First-principles data

titanium molybdenum nitride (Ti₂Mo₂N₃) in I4/mmm, #139, spin-orbit: if heavy
functional: DFT-r2SCAN
r2SCAN logarithmically averaged phonon energy ħω_log, with the spin-orbit coupling correction if any: 25.9 meV
defect-free London length λ_L: 45 nm
r2SCAN superconducting coherence length in the clean limit, including any spin-orbit correction: 83 nm
relative width of the superconducting gap distribution on the Fermi surface in r2SCAN, with any spin-orbit coupling correction: 70 %
λ⟨ω²⟩ (r2SCAN, with any SOC correction): 824 meV²

BaReOs3Si4 in Pm
functional: DFT-r2SCAN
E_form: -0.39 eV per atom

VMn₂Fe intermetallic in Fm-3m, #225, (110)-oriented surface
functional: DFT-r2SCAN
E_vac − E_F: 4.67 eV

Dy₂Si₂O₇ in P-1, #2
functional: DFT-r2SCAN
E_form: -3.52 eV per atom

magnesium indium tin phosphide (MgIn₂SnP₄) in I-42m, #121, temperature: 300, mass of: Mg, mass: 112.4
functional: Boltzmann equation in r2SCAN+rVV10, with Mg's mass set to 112.4
κ_l,avg (300 K, BTE, r2SCAN, mass of one element modified): 30.28 W/mK
largest eigenvalue of κ_lat (r2SCAN, phonon BTE, T = 300 K, one element's mass altered): 30.58 W/mK
κ_lat along the lowest-conductivity axis (T = 300 K, BTE, r²SCAN, mass of one atomic species changed): 30.13 W/mK
κ_lat anisotropy ratio (max/min) at room temperature from the r2SCAN phonon BTE with mass substitution on a single element: 1.01
mean phonon thermal conductivity of the isotopically pure crystal at room temperature from the Boltzmann transport equation in r2SCAN, with the mass of one element altered: 32.52 W/mK
mean relative phonon linewidth at room temperature (BTE, r2SCAN, one element's mass changed): 0.33 %

Ga₂PSe in P6₃/mmc, #194
functional: r2SCAN+rVV10
V/N: 22.4 Å³ per atom

cesium bismuth antimonide (Cs₂BiSb) in P2₁, #4, temperature: 300
functional: r2SCAN+rVV10
lattice thermal conductivity along [001] at room temperature obtained by solving the BTE with r2SCAN force constants: 0.20 W/mK

zinc-blende GaAs in F-43m, #216
functional: DFT-HSE06
HSE06 lattice thermal conductivity in the a direction at room temperature from the phonon BTE: 45.09 W/mK
lattice contribution to the thermal conductivity along b at room temperature (Boltzmann transport, HSE06 hybrid functional): 45.09 W/mK
c-axis lattice thermal conductivity at room temperature from the Boltzmann transport equation with HSE06: 45.09 W/mK
phonon MFP at 50% of cumulative κ_L at room temperature from the HSE06 Boltzmann transport equation: 213.3 nm
average isotopically pure lattice thermal conductivity at room temperature (BTE, HSE06): 46.12 W/mK
fraction of the scattering of heat-carrying phonons arising from four-phonon (4ph) processes in an HSE06 Boltzmann transport calculation at room temperature: 10.0 %
experimental value: thermal conductivity = 0.46 W/(cm K) (300 K)